crystal & symmetry & system & functional & remark & net spin moment [μB per atom] \\
\hline
CaMnGeO5 & C2/c & - & r²SCAN & - & 0.38 \\
HfTi2VO8 & P2 & +1.6% biaxial strain in the (010) plane & PBE+U & - & 0.08 \\
stannite-type CoCu2Se4Sn & - & - & GGA-PBE & - & 0.32 \\
MnNiP & P-62m, No. 189 & - & RPBE & - & 0.82 \\
Ga2Lu3Mn3Si & P-6, No. 174 & -3% equibiaxial strain in (0001), other strain components zero & GGA-PBEsol & - & 0.78 \\
Co3Fe4Mn & P4/mmm, No. 123 & - & GGA-PBEsol & - & 2.05 \\
S2Se2VW & P-6m2, No. 187 & under uniaxial strain of -2% in the [1-100] direction & PBE+D3(BJ) & - & 0.12 \\
VSn3S4Se4 & P-3m1 & - & LDA & - & 0.09 \\
Mn2SeTe & P-4m2, No. 115 & - & GGA-PBEsol & not the ground state & 2.42 \\
Ba5Fe2O10Sb & I4/mmm, No. 139 & - & PBE+U & - & 0.00 \\
CdEu2Si3 & Fddd, No. 70 & - & PBE+U & - & 2.40 \\
V2WMoTe8 & P-6m2 & - & r²SCAN & - & 0.17 \\